Computed values

bare Mo(110) surface, reaction MoF6 → MoF4* + F* + F* at a full inhibitor layer of pyridine (bound by pyridine → C5H4N* + ½ H2; 4.6 per nm²), less one molecule per cell,, 1.54 nm² of surface per supercell by r2SCAN+rVV10 (remark: an unconfirmed saddle; the inhibitors move aside, over an unknown barrier) -> smallest of 3 reacting Mo–F interatomic distances at the saddle point 2.15 Å, largest of 3 reacting Mo–F interatomic distances at the saddle point 2.86 Å, reacting Mo–Mo distance in the transition state 3.23 Å